tetragonal Cs2AsOF5 (space group I4mm); r²SCAN; lowest optical-branch frequency at the BZ center (negative for an imaginary mode): 59.94 cm^-1; average electronic part of the relative permittivity: 2.102; long-wavelength index of refraction (isotropic average): 1.450; ne − no: 0.006
monoclinic SrPdO3 (space group C2/m); MACE-MPA-0 (machine-learned potential); lowest optical-branch frequency at the BZ center (negative for an imaginary mode): 43.67 cm^-1
Ag5Sn (space group R32); PET-MAD-S 1.6 (machine-learned potential); lowest optical-branch frequency at the BZ center (negative for an imaginary mode): 62.88 cm^-1
cubic SrSnF6 (space group Fm-3m); HSE; lowest optical-branch frequency at the BZ center (negative for an imaginary mode): 20.72 cm^-1